Within PBE, NbTaAs2O10 (space group P4mm) (remark: doubtful: the cell and its end members may not have kept one structure) is found to have a formation energy referenced to the P4/nmm phases of NbAsO5 and TaAsO5 of 1.937 meV atom⁻¹.